First-principles data

Crystal, Space group, Functional, Result
BaMg₂FeH₈, No. 164, r2SCAN, barium 5p occupation number per atom 6.0; occupied Ba 5p band center relative to the valence band maximum -12.40 eV; iron 3d occupation number per atom 7.3; occupied Fe 3d band center relative to the valence band maximum -0.89 eV; hydrogen 1s occupation number per atom 1.5; occupied H 1s band center relative to the valence band maximum -3.38 eV
C₁₅H₁₂CuIN₂O, No. 2, r2SCAN+rVV10, average atomic basin volume of nitrogen from Bader analysis 12.5 Å3; average atomic basin volume of hydrogen from Bader analysis 6.9 Å3; average atomic basin volume of copper from Bader analysis 14.7 Å3; average atomic basin volume of carbon from Bader analysis 10.3 Å3; average atomic basin volume of oxygen from Bader analysis 16.2 Å3; average atomic basin volume of iodine from Bader analysis 49.4 Å3